First-principles data

We ran full matrix elements in PBEsol, on HSE06's bands on NaInO₂ (space group #166) (carriers: electrons) and found that its electron mobility from full matrix elements is 230 cm²/(V s).
When SrCaO₂ (space group #123) is calculated with full matrix elements in PBEsol, on HSE06's bands, the electron mobility from full matrix elements is 40 cm²/(V s).
When molybdenite (MoS₂) (space group #194) (carriers: electrons) is calculated with full matrix elements in PBEsol, on HSE06's bands, the electron mobility from full matrix elements is 200 cm²/(V s).
When InGa₃N₄ (space group #31) is calculated with full matrix elements in PBEsol, on HSE06's bands, the electron mobility from full matrix elements is 1800 cm²/(V s).